Simulation summary

Q: What does AM05 give for Ag₂PdBr₄ (P4/mmm, no. 123)?
A: The calculated energy gap is 0.2 eV.

Task: estimate the GW (G0W0@PBE) result for ZrPtGe (F4̄3m, no. 216).
Answer: calculated energy gap 1.4 eV